First-principles data

Ba₄AgTa₃O₁₂ [Im3̄m, No. 229] / DFT-r2SCAN / ∂Eg/∂p: -44.2 meV/GPa / calculated slope of Eg versus the natural logarithm of volume: 6.39 eV / bulk modulus −V(∂P/∂V): 144 GPa
Co₄SbAs₃ [Pm, No. 6] / DFT-r2SCAN / ρλ product along the least favorable axis: 22.6 ×10⁻¹⁶ Ω m² / current spin polarization: 1 %
C₁₅H₁₂S₄ [P2₁2₁2, No. 18] / r²SCAN+rVV10 / effective mass of holes in the c direction: 3.8 m_e / hole effective mass along the b axis: 44 m_e
SrZnF₆ [P1̄, No. 2] / DFT-r2SCAN / energy above hull (E_hull): 93 meV/atom / cohesive energy Ec: 3.55 eV/atom / mass density: 4.24 g/cm3
MgSc₃Zr₂N₆ [C2/m, No. 12] / DFT-r2SCAN / real permittivity ε′ at 633 nm: 4.3 / imaginary relative permittivity (2nk) at 633 nm: 0.42
Ag2ZrSn [P4/mmm] / DFT-r2SCAN / volume-normalized absorption cross section of a small nanosphere in water (400–700 nm): 13 μm²/μm³ / volume-normalized absorption cross section of a small nanosphere in water (700–1350 nm): 7.6 μm²/μm³
Ir₄Zn₂InSn [P4/mmm, No. 123] / DFT-r2SCAN (remark: metallic, and in good metals electrons carry most of the heat) / ratio of bulk to shear moduli (K/G): 2.63 / vl: 4.61 km s⁻¹ / vt: 2.32 km s⁻¹ / mean sound velocity vm: 2.60 km s⁻¹ / Debye temperature θD: 312 K / minimum lattice thermal conductivity: 0.84 W m-1 K-1
Ca12PtZn6 [Im-3] / DFT-r2SCAN / density of states at the Fermi energy: 0.85 per eV per atom